Calculated properties

Q: What does r2SCAN+rVV10 give for a Si atom (in H5O3Si2; bonded to 3 H and Si) of the adsorbed product of the step O-SiH2(SiH3)* + O3 → O-SiH(SiH3)(OOOH)* (earlier: Si3H8 binds at O-H and loses SiH3 as SiH4) on α-cristobalite SiO2(101) with 4.9 single silanols per nm² (coverage 0.61 per nm²) (remark: the product may have lower forms)?
A: The length of the shortest silicon–hydrogen bond is 1.48 Å, the max. Si-H bond distance is 1.49 Å, the length of the Si–Si bond is 2.35 Å and the height above the topmost non-hydrogen atom of the adsorbate-free surface is 1.7 Å.

Q: What does r2SCAN+rVV10 give for a Si atom (in H6NSi3; bonded to 2 H and N, and to N of the surface; Si-N 1.76 Å, Si-surface N 1.78 Å; one of 2 alike) of reacted trisilylamine (split into H6NSi3 (on N and Si) and 3 × H (on Si)) on bare β-Si3N4(0001) (coverage 0.67 per nm²) (remark: the surface is metastable, as it has a lower form; other products may be lower)?
A: The length of the shortest silicon–hydrogen bond is 1.47 Å, the max. Si-H bond distance is 1.48 Å and the height above the topmost non-hydrogen atom of the adsorbate-free surface is 1.5 Å.

Q: What does r2SCAN+rVV10 give for a Si atom (in SiH3; bonded to 3 H, and to 3 O of the surface) of the adsorbed product of the step O-H* + SiH3(NiPr2) → O-SiH3* + HNiPr2 on chlorinated α-Al2O3(0001), with 5.1 terminal Cl and 5.1 bridging OH per nm² (coverage 0.73 per nm²) (remark: the product may have lower forms)?
A: The length of the shortest silicon–hydrogen bond is 1.50 Å, the max. Si-H bond distance is 1.54 Å, the d_min(Si_ads–O_surf) is 1.87 Å, the longest Si–O(surf) bond length is 1.93 Å and the height above the topmost non-hydrogen atom of the adsorbate-free surface is -1.5 Å.